Simulation summary

parallel bilayer of boron phosphide on WS2 in AbA Bc stacking, bottom-up stacking notation, uppercase anions, strained into a commensurate 1×1 cell / DFT (LDA) (remark: not checked against measurements) / valence band edge Ev relative to the vacuum above the top surface -5.319 eV / conduction band edge Ec relative to the vacuum level on the upper side -4.592 eV
stack of α-In2Se3 (fourfold side down), α-In2Se3 (fourfold side up) and α-In2Se3 (fourfold side down) (bottom to top) in AbBcA BcAaB AbBcA stacking, stacking notation starts at the bottom, capitals mark anions / rev-vdW-DF2 with spin-orbit coupling (remark: not checked against measurements) / VBM relative to the vacuum level above (at 0.38 of the way from Γ to K) -6.374 eV / contribution of layer 1 from the bottom to the valence band maximum 50 % / contribution of layer 2 from the bottom to the valence band maximum 50 % / contribution of layer 3 from the bottom to the valence band maximum 0.00 % / Γ-point CB edge position vs. top vacuum level -6.055 eV / CBM weight on layer 1 from the bottom 22 %